Computed values

PBEsol predicts that the (010) surface of WRuO5 (Amm2) (film thickness 9.8 Å) has a D(E) averaged from about 0.2 eV below to about 0.2 eV above EF of 0.301 states/eV per atom.
LDA gives the (110) surface of TiCo (Pm-3m) (film thickness 12.5 Å) (remark: doubtful) a D(E) averaged from about 0.2 eV below to about 0.2 eV above EF of 0.939 states/eV per atom.
PBEsol gives the (001) surface of Al2CuMg (Cmcm) (film thickness 10.6 Å) a D(E) averaged from about 0.2 eV below to about 0.2 eV above EF of 0.459 states/eV per atom.
PBE predicts that the (110) surface of AlZnIr4B4 (C2/m) (film thickness 11.3 Å) has a D(E) averaged from about 0.2 eV below to about 0.2 eV above EF of 0.478 states/eV per atom.
LDA (VWN) predicts that a sheet of TaSTe (R3m) (1 layer) has a D(E) averaged from about 0.2 eV below to about 0.2 eV above EF of 0.789 states/eV per atom.
PBEsol predicts that a sheet of 3R-tantalum(IV) selenide (1-layer-thick film) has a D(E) averaged from about 0.2 eV below to about 0.2 eV above EF of 0.803 states/eV per atom.
PBEsol predicts that the (001) surface of Hf2Au (I4/mmm) (11.5 Å film) has a D(E) averaged from about 0.2 eV below to about 0.2 eV above EF of 1.383 states/eV per atom.
LDA gives Cu3Sc (I4/mmm) a D(E) averaged from about 0.2 eV below to about 0.2 eV above EF of 0.486 states/eV per atom and an average band velocity magnitude at EF of 4.910 10⁵ m/s.
LDA gives a (110) film of sodium thallide (NaTl) (thickness of about 8 Å, with substitution of the outermost Na by Pb) (remark: doubtful) a D(E) averaged from about 0.2 eV below to about 0.2 eV above EF of 0.467 states/eV per atom.
r²SCAN+rVV10 predicts that vanadium(IV) selenide (VSe2) (P-3m1) has a D(E) averaged from about 0.2 eV below to about 0.2 eV above EF of 0.775 states/eV per atom and an average band velocity magnitude at EF of 3.009 10⁵ m/s.
revPBE+D3(BJ) gives AuIn (P4/mmm) a D(E) averaged from about 0.2 eV below to about 0.2 eV above EF of 0.273 states/eV per atom and an average band velocity magnitude at EF of 12.61 10⁵ m/s.
optB86b-vdW gives a (0001) film of ordered Mg0.75Cd0.25 (~10 Å thick) a D(E) averaged from about 0.2 eV below to about 0.2 eV above EF of 0.465 states/eV per atom.
PW91 predicts that a (001) film of Al2Ga (~9 Å thick ({111} of the parent cubic lattice)) has a D(E) averaged from about 0.2 eV below to about 0.2 eV above EF of 0.441 states/eV per atom.
PBEsol gives Cr2Nb2CN (P4mm) a D(E) averaged from about 0.2 eV below to about 0.2 eV above EF of 0.428 states/eV per atom.
PBE predicts that the (100) surface of ordered W0.5Mo0.5Si2 (C2/m) (film thickness 11.7 Å) has a D(E) averaged from about 0.2 eV below to about 0.2 eV above EF of 0.389 states/eV per atom.
PW91 predicts that MoRu (P-6m2) has a D(E) averaged from about 0.2 eV below to about 0.2 eV above EF of 0.897 states/eV per atom and an average band velocity magnitude at EF of 5.146 10⁵ m/s.
rev-vdW-DF2 gives a sheet of O1-CoO2 (P-3m1) (3 layers) a D(E) averaged from about 0.2 eV below to about 0.2 eV above EF of 0.862 states/eV per atom, a DOS spin polarization near EF of -51.80 % and a maximum spin magnetic moment on a single atom of 0.642 Bohr magnetons.
PBEsol predicts that the (010) surface of NiCoGeSi (Pmn21) (film thickness 10.7 Å) has a D(E) averaged from about 0.2 eV below to about 0.2 eV above EF of 0.793 states/eV per atom.
LDA predicts that the (101) surface of V4TiSi3 (I4/mcm) (film thickness 10.6 Å) has a D(E) averaged from about 0.2 eV below to about 0.2 eV above EF of 0.888 states/eV per atom.
PBEsol predicts that barium silicide (BaSi2) (P6/mmm) has a D(E) averaged from about 0.2 eV below to about 0.2 eV above EF of 0.582 states/eV per atom.
r²SCAN predicts that the (010) surface of W3Ge2Si4 (C2/m) (4.6 Å film) has a D(E) averaged from about 0.2 eV below to about 0.2 eV above EF of 0.476 states/eV per atom.
rSCAN predicts that the (001) surface of Cr3S4-type tricobalt tetraselenide (film thickness 15.8 Å) has a D(E) averaged from about 0.2 eV below to about 0.2 eV above EF of 0.527 states/eV per atom, a DOS spin polarization near EF of -3.09 % and a maximum spin magnetic moment on a single atom of 1.399 Bohr magnetons.
r²SCAN+D3(BJ)-ATM gives the (010) surface of Al6MoTi (C2/m) (film thickness 3.8 Å) a D(E) averaged from about 0.2 eV below to about 0.2 eV above EF of 0.974 states/eV per atom.
PBEsol gives TiNbO4 (Cmmm) a D(E) averaged from about 0.2 eV below to about 0.2 eV above EF of 0.559 states/eV per atom.